{"formula": "α-cristobalite SiO₂(101) with 4.9 Q³ silanols/nm²", "case": "O atom (in C6H20HfN3O3Zr; bonded to H, Zr and Hf) of the adsorbed product of the step Zr-O-H* + Hf(NMe2)4 → Zr-O-Hf(NMe2)3* + HNMe2 (earlier: ZrCl4 binds at O-H and loses Cl as HCl, then H2O replaces the grafted group's Cl with OH, releasing HCl (three times)), adsorbate coverage of 0.61 per nm²", "xc": "HSE06 ΔSCF on r2SCAN+rVV10 geometries", "remark": "not checked against measurements; the product may have lower forms", "O 1s XPS peak shift in binding energy, referenced to O with 2 bonded H neighbours in H₂O vapour [eV]": -2.21}
{"formula": "LaNi", "sg": "Cmcm", "case": "DFT-r2SCAN optimised structure, a_0 < c_0 < b_0", "xc": "HSE", "average carrier speed at the Fermi level [×10⁵ m/s]": 5.86}
{"formula": "(100) surface of Si₀.₅Ge₀.₅ whose dimers each carry OH on silicon and H on germanium, on alternate sides of the row", "case": "etch step (*Ge)(*GeH)(*Si)Si(OH) + HF(g) + HF(g) → (*GeH)(*Si)SiF(OH) + *GeH + HF(g) (HF breaking the Si-Ge back bond, with a second HF as the proton's relay), reacting Si initially bonded to O (1.66 Å), Si (2.36 Å), Ge (2.39 Å) and Ge (2.47 Å), breaking the 2.39 Å bond, cell area 1.22 nm²", "xc": "r2SCAN+rVV10", "remark": "one random arrangement of the alloy", "Si–F distance of the newly created bond at the product geometry [Å]": 1.61, "Ge–H distance of the newly created bond at the product geometry [Å]": 1.53}
{"formula": "the aqueous cleavage of the Si-O bond of Si(OH)3-OSi(OH)3 (a cluster model of SiO2) by water (helped by ethylenediamine)", "case": "3 further explicit waters, etchant at 1 mol/L, associative path", "xc": "PBE0-D3(BJ)/SMD//B3LYP-D4", "remark": "this method missed its lab check; the change with temperature is unreliable", "log10 of the per-bond transition state theory rate in s⁻¹ at 80 °C in 1 M etchant": 5.0}
{"formula": "a-GaZnO (Ga:Zn = 2:1)", "case": "O atom (bonded to 2 Ga and 1 Zn; 3.79 Å from the defect) at interstitial H (charge +1; as a hydroxyl; nearest metals Zn at 2.3 Å, Ga at 2.4 Å, Zn at 2.6 Å, Zn at 2.8 Å and Ga at 3.1 Å)", "xc": "HSE06 on r2SCAN geometries", "remark": "such values missed their lab check; a learned potential made the glass", "C_Q (e²qQ/h) of ¹⁷O [MHz]": 4.19}
{"formula": "clean W(110)", "case": "inhibitor layer of phenol (bound by phenol → C6H5O* + ½ H2), lateral cell area: 1.48 nm²", "xc": "RPBE//r2SCAN+rVV10", "remark": "r2SCAN+rVV10 missed its lab check on layers' densities and losses; its electronic state is in doubt", "stepwise reaction energy per added molecule for a coverage increase from 2.7 to 3.4 molecules/nm² [eV]": 0.26}
{"formula": "Cu₂O(100) with a bridging OH density of 5.6 nm⁻², as a model of the native oxide on Cu", "case": "tricarbonyl(trimethylenemethane)ruthenium adsorbed on a full inhibitor layer of aniline (bound by aniline + OH* → C6H6N* + H2O; 4.2 per nm²), lateral cell area: 1.43 nm²", "xc": "r2SCAN+rVV10", "remark": "not checked against measurements", "adsorption energy for molecular (undissociated) adsorption, negative if favourable [eV]": -0.52}
{"formula": "MoOBr₃/Mo(111)", "xc": "detailed balance with unit sticking on optB88-vdW//rev-vdW-DF2", "remark": "the same calculation in rev-vdW-DF2 missed its lab check on binding energies; some starts fell apart, so it may be short-lived", "log10 of the desorption rate constant in s⁻¹ at 200 °C": -40.2, "log10 of the desorption rate constant in s⁻¹ at 300 °C": -30.0, "log10 of the desorption rate constant in s⁻¹ at 400 °C": -22.8}
{"formula": "NiSi2", "sg": "Fm-3m", "case": "randomly placed Si vacancies, 2.9 per 100 lattice sites, or 4% of the Si sites, atoms at rest, averaged over directions", "xc": "LDA + Kubo-Greenwood on PBEsol geometries", "remark": "not checked against measurements", "ρ_0 [uOhm cm]": 34.6, "residual resistivity per unit defect concentration [μΩ cm per % of sites]": 12}
{"formula": "Al(110) + 1.1 N/nm² (adsorbed on the bare surface)", "case": "reaction NH3(g) → N(surface) + 3/2 H2(g), lateral cell area of 0.90 nm²", "xc": "rev-vdW-DF2//r2SCAN+rVV10", "remark": "r2SCAN+rVV10 missed its lab check", "mean reaction energy between zero coverage and this coverage [eV]": -0.41}
{"formula": "CClBr⁺ + Br + 2e⁻ channel in electron ionization of gaseous CClBr₂", "xc": "r2SCAN-D4//ωB97X-D3(BJ)", "remark": "not checked against measurements", "thermochemical threshold at 0 K [eV]": 11.19}
{"formula": "interstitial fluorine in amorphous indium gallium oxide (In:Ga = 1:2)", "case": "at a site where it rests at charge -1 as a fluoride ion, with F bonded to Ga at 1.87 Å, Fermi level at the conduction band minimum, against ½F2", "xc": "HSE06 (relaxed in HSE06)", "remark": "a learned potential made the glass; not checked against measurements; one site in one model", "E^f (q = -1) [eV]": -3.17}